crystal & symmetry & system & theory & a-axis lattice constant [angstrom] & unit-cell edge length c [angstrom] & crystallographic density D_x [g cm⁻³] & average nearest-neighbour interatomic distance [angstrom] & minimum first-shell distance around Al [angstrom] & largest Al–ligand distance in the first coordination shell [angstrom] \\
\hline
ordered AlP0.5As0.5 & R3m & +1.5% biaxial strain in the (0001) plane & PBEsol & 4.001 & 19.16 & 2.999 & 2.405 & 2.373 & 2.459 \\